Simulation summary

We ran transition-state theory on optB88-vdW//r2SCAN+rVV10 on the reaction Cu(hfac)2 → Cu(hfac)* + hfac* (Cu(hfac)2 = bis(hexafluoroacetylacetonato)copper) on clean Ru(0001) surface (1.57 nm² cell, gas at 10 Pa) (remark: r2SCAN+rVV10 missed its lab check on sticking probabilities; a higher saddle may lie on the way; an unconfirmed saddle; crowded by its periodic images; the adsorbed molecule has a nearly broken bond; with estimated vibrations) and found that its log10 of the rate constant of the reaction from the adsorbed state in s⁻¹ (250 °C) is 6.5.
When the reaction CH3S* → CH3* + S* at a full inhibitor layer of methanethiol (bound by MeSH → CH3S* + ½ H2; 8.1 per nm²) on clean W(110) surface (1.48 nm² cell) is calculated with transition-state theory on r2SCAN+rVV10 (remark: this method missed its lab check on layers' densities and losses; a higher saddle may lie on the way; other bonds change too; the products may lie far above their lowest places; with estimated vibrations), the log10 of the reverse rate constant in s⁻¹ (250 °C) is 6.5.
We ran ωB97M-V//r2SCAN+rVV10 on trichloro(cyclopentadienyl)hafnium adsorbed on a full inhibitor layer of acetylacetone (enol) (bound by Hacac + OH* → C5H7O2* + H2O; 3.3 per nm²) on a-HfO2 slab with 6.7 surface OH per nm² (1.19 nm² cell) (remark: not checked against measurements; one patch of a glass that a learned potential made) and found that its molecular adsorption energy (negative if bound) is -0.68 eV.
When bis(tert-butylimido)bis(dimethylamido)molybdenum adsorbed on Si(100)-(2×1), with one H on each dimer atom (2.36 nm² cell) is calculated with transition-state theory on HSE06-D3(BJ)//r2SCAN+rVV10 (remark: not checked against measurements), the log10 of the rate constant of molecular desorption in s⁻¹ (150 °C) is 10.7 and the log10 of the rate constant of molecular desorption in s⁻¹ (250 °C) is 12.4.
We ran transition-state theory on r2SCAN+rVV10 (no better than guessing on published processes) on the initial uptake of Mo(C6H6)2 with no inhibitor on TiN(111) having a complete layer of O at the next N positions with H on one O in three, as against amorphous SiO2 with 4.1 OH/nm² (precursor at 10 Pa) (remark: this method missed its lab check on sticking probabilities; first steps on ideal surfaces, not a film's selectivity; one patch of a glass that a learned potential made; the limits are for a further step that takes 1 s or no time; the slab has a lower form; this approach missed its lab check on selectivity; uptake on SiO2 may be too low; uptake on oxidised TiN may be too low) and found that its lower limit of log10 of the uptake rate on oxidised TiN over that on SiO2 (150 °C) is -9.0, its lower limit of log10 of the uptake rate on oxidised TiN over that on SiO2 (250 °C) is -7.0, its lower limit of log10 of the uptake rate on oxidised TiN over that on SiO2 (350 °C) is -5.7, its upper limit of log10 of the uptake rate on oxidised TiN over that on SiO2 (150 °C) is -6.0, its upper limit of log10 of the uptake rate on oxidised TiN over that on SiO2 (250 °C) is -2.0 and its upper limit of log10 of the uptake rate on oxidised TiN over that on SiO2 (350 °C) is 0.7.
We ran transition-state theory on optB88-vdW//r2SCAN+rVV10 on the reaction O-[C3H9Si]* + MoCl5 → O-MoCl4* + [C3H9Si]Cl at a full inhibitor layer of (dimethylamino)trimethylsilane (bound by SiMe3(NMe2) + H* → SiC3H9* + C2H7N; 3.3 per nm²), less one molecule per cell, on Si0.5Ge0.5(100), with OH on each dimer's Si and H on its Ge, on alternate sides of the row (1.22 nm² cell, gas at 10 Pa) (remark: not checked against measurements; an electron may have moved between the precursor and the surface; one random arrangement of the alloy; with estimated vibrations) and found that its log10 of the net rate per site in s⁻¹, ignoring competing reactions (250 °C) is -11.7, its log10 of the net rate per site in s⁻¹, ignoring competing reactions (400 °C) is -9.3 and its log10 of the net rate per site in s⁻¹, ignoring competing reactions (550 °C) is -7.8.
We ran optB88-vdW//r2SCAN+rVV10 on the reaction O-[C3H9Si]* + Ir(MeCp)(chd) → O-Ir(chd)* + [C3H9Si]MeCp (Ir(MeCp)(chd) = (1,3-cyclohexadiene)(methylcyclopentadienyl)iridium) at a full inhibitor layer of (dimethylamino)trimethylsilane (bound by SiMe3(NMe2) + H* → SiC3H9* + C2H7N; 2.8 per nm²) on a-SiO2 slab with 4.1 surface OH per nm² (1.45 nm² cell) (remark: not checked against measurements; from a constrained structure, not a true saddle; one patch of a glass that a learned potential made; the slab has a lower form) and found that its transition-state energy (relative to the separated reactants) is 3.62 eV and its activation barrier (from the adsorbed state) is 4.46 eV.
When Mo(CO)6 adsorbed on hydroxylated hexagonal La2O3(0001) (10.0 OH/nm²) (1.20 nm² cell) is calculated with HSE06-D3(BJ)//r2SCAN+rVV10 (remark: not checked against measurements; a lower, reacted state exists; the slab has a lower form; the surface has many forms, and lower ones may exist), the molecular adsorption energy (negative if bound) is -0.71 eV.